First-principles data

According to HSEsol, chlorargyrite (AgCl) has an elastic stiffness coefficient c33 of 73.6 GPa, an elastic stiffness coefficient c44 of 6.8 GPa and an elastic stiffness coefficient c66 of 6.8 GPa. As measured, it has a C44 of 6.2 GPa (295 K). At the G₀W₀@PBE level, Hg3Se2Br2 (C2/m) (lattice parameters and atomic positions from r2SCAN+rVV10) shows a calculated energy gap of 2.41 eV. Experimentally, it has a band gap of 2.22 eV (direct).